Crystal; Space group; Case; Theory; Remark; Result
rock-salt magnesia; -; Hg on the Mg site, charge +1, spin 1/2, about D4h symmetry, nucleus: O with 5 Mg at 1.99 to 2.12 Å and 1 Hg at 2.29 Å, 2.29 Å from the atom with the most spin, mean of 2 alike; HSE06; -; "isotropic hyperfine interaction with the oxygen-17 nucleus 11.5 MHz; ¹⁷O anisotropic HFCC A_aniso (A∥ = A_iso + 2A_aniso) 2.10 MHz; eQV_zz/h at the ¹⁷O nucleus -1.05 MHz; η 0.00; site spin magnetisation (Voronoi-cell integration) -0.017 electrons; s contribution to the site's PAW-sphere spin magnetisation -0.001 electrons"
amorphous indium-zinc oxide (1:2 In:Zn); -; "O atom (bonded to 1 In and 3 Zn; 3.23 Å from the defect) at an O vacancy with one H 2.6 Å away (charge -1; as H on metal; the missing O was bonded to 2 In and 1 Zn; the metals nearest to the vacant site are Zn at 1.7 Å, In at 1.7 Å, In at 1.9 Å, In at 3.2 Å and Zn at 3.7 Å)"; r2SCAN; "not checked against measurements; a learned potential made the glass; metals trap two of the electrons, and in HSE06 such forms are almost never as stable as charge +1; without the cell's charged background, about 0.2 eV higher per unit of positive charge; with the core hole its sign may differ"; "O 1s BE shift (initial state only) vs. mean O BE of the defect-free film 0.20 eV; initial-state oxygen 1s core-electron binding energy minus that of the same atom without the defect -0.07 eV"
amorphous gallium-zinc oxide (1:2 Ga:Zn); -; "Zn atom (bonded to 3 O; to 4 O without the defect; 1.63 Å from the defect) at an O vacancy with one H 3.9 Å away (charge -1; as H on metal; the missing O was bonded to 4 Zn; the metals nearest to the vacant site are Zn at 1.6 Å, Zn at 1.8 Å, Zn at 1.9 Å, Zn at 2.1 Å and Zn at 2.9 Å)"; r2SCAN; "not checked against measurements; a learned potential made the glass; it may ionize in a larger cell; metals trap two of the electrons, and in HSE06 such forms are almost never as stable as charge +1; without the cell's charged background, about 0.2 eV higher per unit of positive charge; with the core hole its sign may differ"; "Zn 1s BE shift (initial state only) vs. mean Zn BE of the defect-free film 0.32 eV; initial-state zinc 1s core-electron binding energy minus that of the same atom without the defect 0.46 eV"
hydroxylated wurtzite ZnO(0001) surface with a bridging OH density of 5.6 nm⁻²; -; "reaction O-Sn(OMe)3* + H2O → O-Sn(OH)(OMe)2* + MeOH (co-reactant's ligand exchange; following O-H* + Sn(OMe)4 → O-Sn(OMe)3* + MeOH; the grafted Sn is bonded to one O and one OH of the surface), 1.08 nm² supercell"; rev-vdW-DF2//r2SCAN+rVV10; "r2SCAN+rVV10 missed its lab check on barriers; a higher saddle may lie on the way; the barrier may be largely the molecule's release from another site; the polar slab has an unscreened field"; "E_a (relative to the adsorbed state) 0.86 eV; transition-state energy relative to the separated reactants -0.33 eV; ΔE‡_rev (adsorbed products) 0.25 eV; ΔE‡_overall, largest rise from any state to a subsequent one, desorption step included 1.17 eV"
amorphous In-Zn oxide (In:Zn = 1:5); -; "In atom (bonded to 4 O; 3.35 Å from the defect) at an O vacancy holding one H (charge +1; as H on metal; the missing O was bonded to 2 In and 1 Zn; nearest metals Zn at 2.0 Å, In at 2.1 Å, In at 2.5 Å, Zn at 2.8 Å and Zn at 3.2 Å)"; LAK on r2SCAN geometries; "such values missed their lab check, which had only other elements; a learned potential made the glass"; ¹¹⁵In quadrupolar coupling constant C_Q 197 MHz
NH2* + O* → NH* + OH* reaction on the tetragonal polymorph of MoSi2, (110) surface, Mo/Si-terminated; -; -; optB88-vdW//rev-vdW-DF2; the same calculation in rev-vdW-DF2 missed its lab check; E_act vs. separately adsorbed reactants 1.03 eV
heavily Tl-doped ZnO (P6₃mc) at a doping level of 5.9×10²⁰ cm⁻³ (1.39% of Zn replaced); -; periodic charge-neutral doping, pristine r2SCAN lattice constants, SOC not included; TASK on r2SCAN geometries; not checked against measurements; calculated E_g (undoped host) 2.066 eV
WF6 on unterminated 4H-SiC(11-20); -; coverage 0.93 per nm², reacted: split into WF4 (on C and Si) and 2 × F (on Si), 2 W-F bonds opened; HSE06-D3//r2SCAN+rVV10; "the same calculation in r2SCAN+rVV10 missed its lab check; other products may be lower"; adsorption energy with surface reaction, referenced to the gas-phase molecule (exothermic negative) -5.00 eV
ferroelectric orthorhombic (Pca2_1) Hf0.5Zr0.5O2(111) sandwiched between short-circuited Pt(111) electrodes; -; 6 cation planes thick, ordered alloy, fcc Pt strained to fit the film, abrupt single-domain model, polarization counted from cubic fluorite, with W in place of all the outermost cations and 1 O added for each outermost cation at its top interface, at the top electrode; spin-polarized r2SCAN+rVV10 on geometries relaxed without spin; "the same calculation in r2SCAN+rVV10 missed its lab check; an electrode reconstructed; sensitive to spin; includes any change in the interface's bonding"; change in electron barrier height on polarisation reversal (pointing away from the electrode minus towards it) 0.51 eV
amorphous Si3N4 with 4.3 NH2 and 4.3 NH per nm²; -; reaction NH2* + H2O2 → OOH* + NH3 (surface group's replacement), cell area 1.16 nm²; rev-vdW-DF2//r2SCAN+rVV10; "not checked against measurements; its edge-sharing tetrahedra may be unusually reactive; one patch of a glass that a learned potential made"; "forward barrier from the adsorbed state 1.04 eV; transition-state energy relative to the separated reactants 0.04 eV; ΔE‡_rev (adsorbed products → TS) 0.82 eV"
interstitial Rh in amorphous Al3O3N; -; charge state q = +1, electron chemical potential at midgap, average over the cells' most stable sites; r2SCAN+rVV10 on r2SCAN geometries; "not checked against measurements; a learned potential made the glass"; "solution energy with bulk rhodium as the reference state 2.66 eV; solution energy relative to a free rhodium atom -3.13 eV"
surface reaction CH2CCHCHCHCHCC* → CCHCHCHCHCC* + CH2* on θ-phase CuAl2(101) (Al/Cu termination); -; -; RPBE//rev-vdW-DF2; not checked against measurements; reaction energy at infinite separation of the adsorbed species 0.36 eV
amorphous In-Ga-Zn-O (In:Ga:Zn = 4:1:1); -; O atom (bonded to 4 In at 2.17 to 2.34 Å), non-defective cell, melt-quench realization 6; r2SCAN with semicore states; "such values missed their lab check; a learned potential made the glass"; ¹⁷O C_Q -2.72 MHz
pristine monoclinic HfO2(-111); -; F atom (bonded to Hf of the surface) of reacted SF4 (split into F3S (on Hf and O) and F (on Hf)), coverage 0.76 × 10¹⁴ cm⁻²; PBEsol ΔSCF on r2SCAN+rVV10 geometries; "its lab check passed, but had no case like this; other products may be lower"; E_B(F 1s) (adsorbate-free surface E_vac = 0, calibrated to one experimental line) 689.36 eV
a Si dangling bond (backed by three Si) near the interface of SiO2 on Si0.75Ge0.25(001) strained to Si; -; 0.8 Å into the Si0.75Ge0.25 from interface 2, total charge +1, reaction: Si-F → bare Si + F in a nearby bond; r2SCAN; "one path at one site in one model; the products have a lower arrangement; not checked against measurements"; reverse activation energy 0.61 eV
InGaZnO4; P2/m; W on In's site next to interstitial O, with its cations ordered, on the In site with 6 O neighbours at a mean 2.19 Å, net spin 0 μB at charge +1 and 1 μB at charge 0, in a metastable form at charge +1; HSE06; such values missed their lab check; "reorganization energy in charge state +1, from the optimized geometry of charge state 0 0.99 eV; Huang–Rhys S of the final charge state +1 after a vertical transition at the geometry of charge state 0 26; 1D effective phonon energy ħΩ, charge +1, +1/0 CCD 33 meV; reorganization energy in charge state 0, from the optimized geometry of charge state +1 0.99 eV; Huang–Rhys S of the final charge state 0 after a vertical transition at the geometry of charge state +1 26; 1D effective phonon energy ħΩ, charge 0, +1/0 CCD 32 meV"
amorphous In-Ga-Zn-O (In:Ga:Zn = 1:2:1); -; "O atom (bonded to 1 Ga and 2 Zn; 2.97 Å from the defect) at an O vacancy (charge 0; the missing O was bonded to 2 Ga and 2 Zn; nearest metals Ga at 1.3 Å, Zn at 1.8 Å, Zn at 2.0 Å, Ga at 2.4 Å and Ga at 3.2 Å)"; r2SCAN; "such values missed their lab check; a learned potential made the glass; includes a lasting rearrangement of the glass"; "¹⁷O C_Q 4.67 MHz; quadrupole asymmetry parameter η 0.72"
α-quartz SiO2; P3221; Mg on Si's site next to Mg on Si's site, charge -1, spin 1/2, about C1 symmetry, nucleus: Si with 4 O at 1.60 to 1.61 Å, 6.6 Å from the atom with the most spin; r2SCAN on HSE06 geometries; -; site spin magnetisation (Voronoi-cell integration) 0.000 electrons
outward diffusion of N at the W(100) surface; -; 1.2 N atoms/nm², from its most stable site 2.15 to 4.3 Å deep to that up to 2.15 Å deep; r2SCAN+rVV10 + harmonic transition-state theory on rescaled rev-vdW-DF2 geometries and vibrations; the same calculation in rev-vdW-DF2 missed its lab check; "log₁₀(k/s⁻¹) at 200 °C 3.2; log₁₀(k/s⁻¹) at 300 °C 4.9; log₁₀(k/s⁻¹) at 400 °C 6.1"
amorphous gallium-zinc oxide (1:5 Ga:Zn); -; non-defective cell, melt-quench realization 5; LAK ΔSCF on r2SCAN geometries; "such values missed their lab check; a learned potential made the glass"; "shift in the mean binding-energy separation (O 1s minus Ga 2p) with respect to crystalline β-Ga2O3 -0.13 eV; change in mean BE(O 1s) − mean BE(Zn 2p) vs. crystalline ZnO -0.24 eV"
hydroxylated monoclinic ZrO2(-111), with 4.5 bridging OH per nm²; -; "Cl atom (bonded to Zr of the surface; one of 2 alike) of reacted PCl3 (split into ClP (on O) and 2 × Cl (on Zr)), coverage 0.75 per nm²"; HSE06 ΔSCF on r2SCAN+rVV10 geometries; "not checked against measurements; other products may be lower"; Cl 2p3/2 core-electron binding energy shift (ΔCEBE) relative to Cl bound to P in an isolated PCl3 molecule -4.31 eV
hafnium mononitride (HfN); #225; K diffusion via vacancies, Hf-site species + V_Hf pair, chemical-potential range cut off by elemental precipitation or spontaneous vacancies, stability against other compounds not imposed; RPBE on r2SCAN geometries; "the same calculation in r2SCAN missed its lab check; diffusion in real samples may be far faster"; "diffusion activation energy at the equilibrium vacancy concentration under Hf-rich conditions 4.93 eV; diffusion activation energy at the equilibrium vacancy concentration under N-rich conditions 4.17 eV"
the reaction Ni(CH2CHCH2)2* → Ni(CH2CHCH2)(CH2CHCH)* + H* on Al-terminated NiAl(100); -; -; harmonic transition-state theory on optB88-vdW//rev-vdW-DF2; the same calculation in rev-vdW-DF2 missed its lab check on barriers; "decadic logarithm of the forward rate coefficient in s⁻¹ at 200 °C 6.5; decadic logarithm of the forward rate coefficient in s⁻¹ at 300 °C 7.7; decadic logarithm of the forward rate coefficient in s⁻¹ at 400 °C 8.6; log10 of the reverse rate constant in s⁻¹ at 300 °C, per site at unit coverages -0.7; log10 of the probability of reaction per surface impingement from the gas at 300 °C 0.0"
Mo3Al; #223; Zn on the Mo site; RPBE on r2SCAN geometries; not checked against measurements; heat of solution of zinc (references: bulk Zn and bulk Mo) 1.58 eV
fluorinated α-Al2O3(0001) with 15.3 μ-F per nm², after adsorbing 5.8 HF/nm²; -; removal of one surface atom as AlF3(g), 1.37 nm² supercell; r2SCAN+rVV10; "not checked against measurements; a rebuilt layer, which a real surface needn't reach; an upper bound"; energy required for removal at the least strongly held site found, any ligands being taken from the surface 4.35 eV
gas-phase reaction TiH(OMe)3 → Ti(OMe)3 + H; -; -; a collision-limit estimate on ωB97M(2)//PBE0-D3(BJ); not checked against measurements; "maximum possible log10 k∞ at 200 °C, k∞ in s⁻¹ -10.4; maximum possible log10 k∞ at 300 °C, k∞ in s⁻¹ -5.6; maximum possible log10 k∞ at 400 °C, k∞ in s⁻¹ -2.2"
MgCl2(10-14) slab; -; ligand transfer Cl* + CF3COOH → CF3COO* + HCl, which hands CF3COO to a top Mg atom (originally bonded to 5 Cl), 1.56 nm² supercell; RPBE//r2SCAN+rVV10; not checked against measurements; "E_ads of the reactant prior to reaction (more negative = stronger binding) -0.43 eV; ΔE_r from isolated reactants to desorbed products 0.07 eV; energy change from the separated reactants to the products as adsorbed, desorption not included 0.21 eV; desorption energy (E_des) of the gas-phase product -0.14 eV; net reaction energy including product desorption, relative to the separated reactants, for the lowest-energy surface form found 0.44 eV"
amorphous In-Ga-Zn-O (In:Ga:Zn = 2:3:1); -; "O atom (of a hydroxyl; neighbours Ga at 1.89 Å (which has 4 O), Ga at 1.92 Å (5 O); H at 0.972 Å; 0.97 Å from the defect) at interstitial H (charge -1; as a hydroxyl; nearest metals Ga at 2.6 Å, Ga at 2.6 Å, Ga at 2.8 Å, Ga at 3.4 Å and Zn at 3.4 Å)"; HSE06 on r2SCAN geometries; "such values missed their lab check; a learned potential made the glass; it may ionize in a larger cell; metals trap two of the electrons, and in HSE06 such forms are almost never as stable as charge +1"; "¹⁷O C_Q 8.33 MHz; quadrupole asymmetry parameter η 0.51"
amorphous Cu50Ta50 with one Ta atom replaced by B; -; averaged over sites; RPBE on r2SCAN geometries; "not checked against measurements; a learned potential made the glass; other atoms move most in some hops; some hops don't start from their lowest state; only 1 site gave a value; sites were chosen for an easy hop of the host's atom"; vacancy-mediated migration barrier into an adjacent Ta vacancy 0.46 eV
splitting of adsorbed Rh(cod) into adsorbed Rh(cyclo[CH2CH2CHCHCH2CHCHCH]) and adsorbed H on rhodium(100); -; cod: 1,5-cyclooctadiene; optB88-vdW//rev-vdW-DF2; this method puts whole depositions too far uphill; reaction energy at infinite separation of the adsorbed species 0.23 eV
rutile stannic oxide; #136; complex of Zn on the Sn site and Ta on the Sn site, charge 0, spin 1/2, about Cs symmetry, nucleus: Sn with 6 O at 2.00 to 2.17 Å, 2.17 Å from the atom with the most spin; PBEsol on HSE06 geometries; the isotropic part lacks core polarization; "isotropic component of the tin-119 hyperfine tensor 156 MHz; anisotropic part (A∥ − a)/2 of the ¹¹⁹Sn hyperfine interaction 4.21 MHz"
zinc-blende gallium(III) phosphide; #216; complex of Te on the P site and Cd on the Ga site, charge 0, atom: Cd with 3 P at 2.46 Å and 1 Te at 2.78 Å, part of the defect; r2SCAN; -; net Bader charge on Cd in the ground state 0.55 e